DFT results

amorphous-phase InGaZnO4, O atom (bonded to 2 In and 1 Ga; 2.69 Å from the defect) at interstitial H (charge -1; as a hydroxyl; nearest metals Ga at 2.3 Å, In at 2.8 Å, In at 2.9 Å, In at 3.2 Å and In at 3.3 Å) by HSE06 on r2SCAN geometries (remark: such values missed their lab check; a learned potential made the glass; it may ionize in a larger cell; metals trap two of the electrons, and in HSE06 such forms are almost never as stable as charge +1) => oxygen-17 quadrupolar coupling C_Q 5.41 MHz